a bilayer of SnSSe (S-Sn-Se from the bottom) on GaSe with its upper layer shifted 1/6 of the cell's long diagonal from AbbA AcB stacking (letters from the bottom, anions uppercase, strained to a common lattice, AbbA BaC reached at 1/3) was studied in r2SCAN+rVV10 (remark: not checked against measurements), where its total energy relative to the AbbA BaC-stacked bilayer equals 47.21 meV per unit cell, its perpendicular distance between facing atomic planes of neighbouring layers equals 3.570 Å and its potential step (top vacuum minus bottom vacuum) equals 264.9 mV.